{"compound": "cubic CoAl(100) covered by cubic NbN(100)", "method": "r2SCAN+rVV10", "interfacial work of separation [J m-2]": 4.09, "minimum atom–atom distance between film and substrate [Å]": 1.95, "interfacial contact potential [eV]": -1.26}
{"compound": "TiN(001) on Sr2TiO4(001) (K2NiF4 structure)", "method": "r2SCAN+rVV10", "remark": "this method failed a lab check: a work of adhesion's change between two substrates", "interfacial work of separation [J m-2]": 0.89, "W_ad (capped at 2γ_metal) [J m-2]": 0.89, "θ_c [°]": 120}
{"compound": "Cr(110)/MgO(110)", "method": "r2SCAN+rVV10", "remark": "this method failed a lab check: a work of adhesion's change between two substrates", "interfacial work of separation [J m-2]": 2.46, "W_ad (capped at 2γ_metal) [J m-2]": 2.46, "θ_c [°]": 102}
{"compound": "trigonal HfS2(0001) covered by α-GaF3(0001)", "method": "r2SCAN+rVV10", "interfacial work of separation [J m-2]": 0.09, "minimum atom–atom distance between film and substrate [Å]": 2.94, "interfacial dipole energy [eV]": 0.02}